r2SCAN+U run on manganochromite (MnCr2O4) finished: shear modulus = 71 GPa, Young's modulus = 189 GPa
r2SCAN+rVV10 run on BaZnO2 [P3121] finished: energy of formation = -2.3 eV per atom
r²SCAN run on BaAg2In2 [Pnma], (011) surface finished: work function = 2.8 eV
r2SCAN+rVV10, calibrated run on copper tin antimonide (CuSn2Sb3) [No. 9], element: Sn finished: isomer shift of ¹¹⁹Sn = 2.10 mm/s
HSE06 run on cadmium zinc sulfide (CdZn4S5) [No. 156] finished: volume = 21 Å³ per atom
HSE06 run on samarium oxide (Sm2O3) [No. 164] (remark: 4f levels left out) finished: calculated band gap = 5.4 eV [observed: Sm2O3 (cubic, Ia-3): band gap = 5.0 eV]
r2SCAN+U run on hexagonal CoO finished: shear modulus = 35 GPa, Young's modulus = 97 GPa [observed: CoO (Fm-3m): shear modulus = 70 GPa, Young's modulus = 170 GPa]
r2SCAN+rVV10 run on In32P31O [No. 215] finished: density = 4.79 g/cm³, energy above competing phases = 29 meV/atom, cohesive energy = 3.45 eV/atom, states at Fermi level = 0.10 per eV per atom